DFT results

Formula	Symmetry	System	Method	Remark	Result
LaPd2In intermetallic	P63/mmc, No. 194	at 8 GPa	DFT-LDA	doubtful: the average over energy may be far from the value at the Fermi level itself, and can even change the other way	density of states within about 0.2 eV of the Fermi level 0.507 states/eV per atom
ordered Si0.5Ge0.5	P63/mmc, No. 194	-	r2SCAN+rVV10	doubtful	density of states within about 0.2 eV of the Fermi level 0.317 states/eV per atom
CsTiOSe	Pmm2, No. 25	on the lattice of RbTiOSe	DFT-LDA	-	density of states within about 0.2 eV of the Fermi level 0.661 states/eV per atom; mean Fermi velocity 2.141 10⁵ m/s; spin polarisation near the Fermi level 56.94 %; largest spin moment on one atom 0.751 μB
Ta2WMo2 intermetallic	I4mm, No. 107	-0.75% biaxial strain in the (001) plane	GGA-PBE	-	density of states within about 0.2 eV of the Fermi level 0.496 states/eV per atom; energy relative to the unstrained cell 2.715 meV/atom; mean in-plane stress, positive in tension -3.490 GPa
Al2Cu intermetallic	P-3m1, No. 164	-	GGA-PBEsol	-	density of states within about 0.2 eV of the Fermi level 0.226 states/eV per atom; mean Fermi velocity 10.58 10⁵ m/s
cobalt platinum nickel silicide (Co2PtNiSi4)	Pm, No. 6	+2.25% shear strain between [100] and [010]	GGA-PBE	-	density of states within about 0.2 eV of the Fermi level 0.276 states/eV per atom; energy relative to the unstrained cell 2.419 meV/atom; shear stress 2.684 GPa
C15 ScAl2	Fd-3m	+0.75% uniaxial strain along [111]	r²SCAN	-	density of states within about 0.2 eV of the Fermi level 0.554 states/eV per atom
AuAg intermetallic	P4/mmm, No. 123	-	GGA-PBEsol	-	density of states within about 0.2 eV of the Fermi level 0.278 states/eV per atom; mean Fermi velocity 12.28 10⁵ m/s; shear modulus (Hill average) 35.12 GPa; Young's modulus (Hill average) 97.62 GPa; Poisson's ratio (Hill average) 0.390; longitudinal speed of sound in a polycrystal 3.584 km/s
damiaoite (PtIn2)	-	-	WC	-	density of states within about 0.2 eV of the Fermi level 0.399 states/eV per atom; mean Fermi velocity 10.92 10⁵ m/s
AuAl2 intermetallic	P-3m1, No. 164	-	AM05	-	density of states within about 0.2 eV of the Fermi level 0.253 states/eV per atom
rhodium germanide (RhGe)	Pm-3m, No. 221	-	GGA-PBEsol	-	density of states within about 0.2 eV of the Fermi level 1.183 states/eV per atom; mean Fermi velocity 3.502 10⁵ m/s
BiTaTe2Se2	P3m1, No. 156	-	PBE+D3(BJ)	-	density of states within about 0.2 eV of the Fermi level 0.727 states/eV per atom
gold lead aluminum arsenide (AuPbAlAs2)	Pmmm, No. 47	-	DFT-LDA	-	density of states within about 0.2 eV of the Fermi level 0.344 states/eV per atom
beryllium lead sulfide (BePbS2)	P4/mmm, No. 123	-	WC	-	density of states within about 0.2 eV of the Fermi level 0.181 states/eV per atom; mean Fermi velocity 7.091 10⁵ m/s
Co2AgCu3	Pm	-	RPBE	-	density of states within about 0.2 eV of the Fermi level 0.832 states/eV per atom; spin polarisation near the Fermi level -60.76 %; largest spin moment on one atom 1.734 μB
hafnium tin selenide (HfSnSe4)	P2/m, No. 10	at 4 GPa	PBE+D3(BJ)	-	density of states within about 0.2 eV of the Fermi level 0.200 states/eV per atom